First-principles data

single I atom bound to the Co/Si-terminated CoSi(100) slab already bearing 8.5 Cl adatoms per nm², 1.17 nm² cell by RPBE//rev-vdW-DF2 (remark: the same calculation in rev-vdW-DF2 missed its lab check on clean surfaces; the surface itself rearranges; the layer rearranges into a higher form than its reference, and a lower one may exist) -> adsorption energy ΔE_ads (exothermic negative) 0.00 eV, change in adsorption energy relative to the clean surface (positive = weaker binding) 2.19 eV
Al(CH3CH(CH2)CH3)3 adsorbed on Al-terminated RuAl(100) precovered with 1.9 Me-amd per nm², 1.61 nm² cell, Me-amd: N,N'-dimethylacetamidinate by RPBE//rev-vdW-DF2 (remark: the same calculation in rev-vdW-DF2 missed its lab check on clean surfaces) -> adsorption energy ΔE_ads (exothermic negative) 2.10 eV, change in adsorption energy relative to the clean surface (positive = weaker binding) 1.89 eV
Ru(EtCp)2 adsorbed on bare GaAs(110), coverage 0.74 per nm², intact by rev-vdW-DF2//r²SCAN+rVV10 (remark: the same calculation in r2SCAN+rVV10 missed its lab check) -> adsorbate binding energy Eb (more negative = stronger binding) -0.72 eV
HCl adsorbed on Ru(0001) precovered with 5.9 Cl per nm², 1.02 nm² cell by optB88-vdW//rev-vdW-DF2 (remark: the same calculation in rev-vdW-DF2 missed its lab check on clean surfaces) -> adsorption energy ΔE_ads (exothermic negative) -0.62 eV